We ran r2SCAN+rVV10 on Au7V in Fm-3m, #225 and found that its mean atomic volume is 17.1 A^3/atom. When In6ZrLi in P4/mmm, #123 is calculated with r2SCAN meta-GGA, the mean atomic volume is 22.4 A^3/atom.